compound  symmetry  system  method  remark  result  experiment
BaPdSiGe2  I4mm  indium-on-germanium substitution (In_Ge), 1 in 10  HSE06  -  electronic density of states near the Fermi level (within about 0.4 eV) 0.305 states/eV per atom  -
TiRuIrSn  I-4m2  -  PBEsol  -  electronic density of states near the Fermi level (within about 0.4 eV) 0.370 states/eV per atom  -
Hf6NbC7  R-3m  neutral hafnium vacancy (V_Hf) (site 1 of 3), 42-atom cell, from the pure elements  r2SCAN  -  energy of formation 8.36 eV  -
α-Gd2S3  -  selenium-on-sulfur substitution (Se_S) (site 3 of 3), 1 in 24  PBEsol  -  net spin magnetization integrated over the cell 112 Bohr magnetons; maximum spin magnetic moment on a single atom 6.926 Bohr magnetons  -
ordered Sr0.5Ca0.5Si2  P-3m1  cadmium-on-calcium substitution (Cd_Ca), 1 in 4  vdW-DF-C09  -  electronic density of states near the Fermi level (within about 0.4 eV) 0.235 states/eV per atom  -
Hf3TiS3Se5  Pm  free-standing 2D crystal, 1 layer  r2SCAN+D3(BJ)  -  CBM depth below vacuum 5.41 eV  -
CaPd2In7  I4/mmm  (100) surface plane, 4.6 Å film  rev-vdW-DF2  doubtful: it includes the strain energy of another functional's geometry  E_surf 0.82 J/m2  -
Ca4GeP  P4/mmm  cadmium-on-calcium substitution (Cd_Ca), 1 in 16  PBEsol  -  electronic density of states near the Fermi level (within about 0.4 eV) 0.428 states/eV per atom  -
Sn2Pt2SSe7  P1  neutral sulfur on the tin site (S_Sn), 36-atom cell  evGW0@r2SCAN  -  calculated maximum gap around the Fermi energy 1.203 eV; calculated HOMO-LUMO energy gap ΔEHL 1.203 eV  -
Cs2CO3  P2_1/c  nitrogen-on-oxygen substitution (N_O) (site 1 of 3), 1 in 12  r2SCAN  -  net spin magnetization integrated over the cell 1 Bohr magnetons; maximum spin magnetic moment on a single atom 0.392 Bohr magnetons  -
TaCoGe  F-43m  -  HSE06  -  calculated maximum gap around the Fermi energy 1.776 eV; calculated HOMO-LUMO energy gap ΔEHL 1.776 eV  -
Hf3Ta4C7  P-1  -  HSE06  -  electronic density of states near the Fermi level (within about 0.4 eV) 0.224 states/eV per atom  -
BaThSb2  R-3m  (11-20) surface plane, 9.2 Å film  PBEsol  -  E_surf 0.85 J/m2  -
MoAl2  Cmcm  -  PET-MAD-S 1.6 (machine-learned potential)  -  lowest Γ-point phonon frequency excluding acoustic modes (imaginary reported as negative) 170.3 1/cm  -
Y5Ag2In  I4/mcm  mercury-on-indium substitution (Hg_In), 1 in 4  r2SCAN  -  energy of substitution 0.34 eV  -
Zr6NO2  Pnnm  (001) surface plane, 9.7 Å film  r2SCAN  -  work function Φ 2.94 eV  -
CoNi5  Cmmm  -  PBEsol  -  magnetization M 0.81 μ_B/atom  -
TaSn2S2Se4  C2/m  free-standing 2D crystal, 2 layers  r2SCAN+D3(BJ)  -  electronic density of states near the Fermi level (within about 0.2 eV) 0.175 states/eV per atom  -
In2GeSiO7  Cm  cadmium-on-indium substitution (Cd_In), 1 in 6  PBEsol  -  energy of substitution 3.09 eV  -
Al5P2Sb3  I-4m2  O substituting for P, 1 in 10  r2SCAN  -  calculated maximum gap around the Fermi energy 0.374 eV; calculated HOMO-LUMO energy gap ΔEHL 0.374 eV  -
CaYAuGe  F-43m  (110) surface plane, 5.0 Å film  LDA  doubtful: it includes the strain energy of another functional's geometry  E_surf 1.02 J/m2  -
HfPdSi  P31m  neutral silicon vacancy (V_Si) (next to 3 Hf and 6 Pd), 27-atom cell  HSE06  doubtful: the average over energy may be far from the value at the Fermi level itself, and can even change the other way  electronic density of states near the Fermi level (within about 0.4 eV) 0.257 states/eV per atom  -
chalcopyrite CdSiP2  -  -  vdW-DF2  -  harmonic mean of the directional hole effective masses 0.231 m₀  hole mass 0.7 m_e (chalcopyrite)
CaLa5Au6  Immm  -  r2SCAN  -  average volume per atom 26.4 A^3/atom  -